Calculated properties

When Hf_i diffusion in α-quartz silica in #154 (path: the lowest for long-range travel along one line, charge +4) is calculated with DFT-r2SCAN (remark: depends on the cell's size; a rival form or path lies close; not checked against measurements), the lowest principal value of the elastic dipole difference, saddle point minus orientation-averaged ground state (positive = expansive) is -8.2 eV, the middle eigenvalue of ΔP = P_saddle − ⟨P_ground state⟩, with ⟨ ⟩ the average over orientations (positive for lattice expansion) is 3.7 eV and the largest principal value of the saddle-point elastic dipole tensor relative to the orientationally averaged ground-state dipole tensor (positive for lattice expansion) is 8.6 eV.

We ran harmonic transition-state theory on RPBE//rev-vdW-DF2 on the reaction Ru(cymene)(chd)* + O* → Ru(cyclo[C(CH(CH3)2)CHCHC(CH2)CHCH])(chd)* + OH* on Ru(0001) (chd: 1,3-cyclohexadiene, cymene: p-cymene) and found that its log10 of the forward rate constant in site⁻¹ s⁻¹ at 200 °C and unit coverages is -0.8, its log10 of the forward rate constant in site⁻¹ s⁻¹ at 300 °C and unit coverages is 1.6, its log10 of the forward rate constant in site⁻¹ s⁻¹ at 400 °C and unit coverages is 3.3 and its common logarithm of the rate constant of the back reaction in s⁻¹ per site, at 300 °C and unit coverages is -8.2.

When substitutional nitrogen on the oxygen site with additional hydrogen in the vicinity of the amorphous Al2O3/bixbyite In2O3(001) interface (depth into In2O3 (bixbyite) from interface 1: 2.5 Å) is calculated with DFT-r2SCAN (remark: one site in one model; not checked against measurements), the binding energy (positive if bound) relative to interstitial H 7.3 Å into the bixbyite In2O3 (Fermi level at mid-gap of bixbyite In2O3) is 0.74 eV and the binding energy (positive if bound) relative to interstitial H 7.3 Å into the bixbyite In2O3 (Fermi level at the CBM of bixbyite In2O3) is 1.07 eV.

When rutile-phase TiO2 ((100) film clamped to the lattice of IrO2, space group Pnn2, the ideal rutile cell's axes) is calculated with PBEsol on r2SCAN+rVV10 geometries (remark: this method missed its lab check), the high-frequency dielectric constant along a is 7.41, the b-axis optical permittivity is 7.30 and the electronic (ion-clamped) permittivity along c is 7.39.

When Cl at the Σ3 (112)[1-10] symmetric tilt grain boundary (coherent twin) in bcc Mo (1.37 solute atoms per nm²) is calculated with DFT-r2SCAN (remark: this method missed its lab check), the strongest-binding-site segregation energy, relative to the most stable site in bulk Mo (negative if bound) is -0.63 eV.

When the F_C–V_Si complex in 4H-silicon carbide (Si at the h site, C at the k site, total moment 2 μB for q = +1 and 1 μB for q = 0, metastable geometry for q = 0) is calculated with DD-r2SCAN + one-dimensional multiphonon theory with HSE06 coupling (remark: other routes probably dominate; such values missed their lab check badly, and real capture can be far faster), the hole-capture cross section of the 0 charge state at room temperature, direct multiphonon process is 1.7e-24 cm².

We ran DFT-r2SCAN on monoclinic β-Ga2O3 (C2/m) with 1.11% of the O atoms replaced by Cl (6.3×10²⁰ cm⁻³) (periodic array of neutral dopants, site beside 3 Ga (1 of them tetrahedral), at the undoped r2SCAN lattice, no spin-orbit coupling) (remark: not checked against measurements) and found that its impurity scattering potential for electrons (rms matrix element times cell volume) at q = 0.56 Å⁻¹ and 0.92 eV from the conduction band edge is 33 eV Å³.

We ran r2SCAN+rVV10 on pseudomorphic Al on Rh(100) (3 monolayers) and found that its workfunction is 4.34 eV, its nearest-neighbour distance between first-layer atoms and substrate Rh atoms is 2.53 Å, its QTAIM (Bader) charge per atom of the first layer is 1.49 e and its absolute Hirshfeld spin moment per atom of the top layer is 0.00 Bohr magnetons.